Formula	System	Theory	Remark	Segregation energy relative to a substitutional site in bulk Cu (negative = favorable segregation) [eV]
S impurity in the Σ17 (410)/[001] symmetrical tilt grain boundary of fcc Cu	solute at the Cu site with the most free volume, 1 atom per 0.79 nm²	r²SCAN	this method missed its lab check	-0.51